DFT results

Cu (Fm-3m), Rh_Cu–F_Cu defect pair, supercell, N_sites = 108 | r²SCAN (remark: not checked against measurements; only an order of magnitude, with no vibrational entropy) | log₁₀ Keq for the pairing reaction X + Y ⇌ XY at 100 °C (dilute limit, concentrations normalized per host atom) 0.6 | log₁₀ Keq for the pairing reaction X + Y ⇌ XY at 400 °C (dilute limit, concentrations normalized per host atom) 0.5
Ru (P6_3/mmc), pair of substitutional aluminum (replacing ruthenium) and interstitial oxygen atoms, supercell, N_sites = 96 | r²SCAN (remark: not checked against measurements; only an order of magnitude, with no vibrational entropy) | log₁₀ Keq for the pairing reaction X + Y ⇌ XY at 100 °C (dilute limit, concentrations normalized per host atom) 16.6 | log₁₀ Keq for the pairing reaction X + Y ⇌ XY at 400 °C (dilute limit, concentrations normalized per host atom) 9.2